MoCl adsorbed on Si-terminated hexagonal MoSi2(10-11) by rev-vdW-DF2 => shortest interfacial Mo–Si bond, adsorbate Mo to surface Si 2.32 Å, shortest bond from adsorbate Mo to surface Mo 2.66 Å, intramolecular Mo–Cl bond length of the adsorbed species 2.27 Å
MoI3 adsorbed on Si-terminated Mo5Si3(110) by rev-vdW-DF2 => shortest interfacial Mo–Si bond, adsorbate Mo to surface Si 2.44 Å, shortest bond from adsorbate Mo to surface Mo 2.92 Å, shortest interfacial I–Mo bond, adsorbate I to surface Mo 2.78 Å, longest molybdenum-iodine bond length in the adsorbate 2.92 Å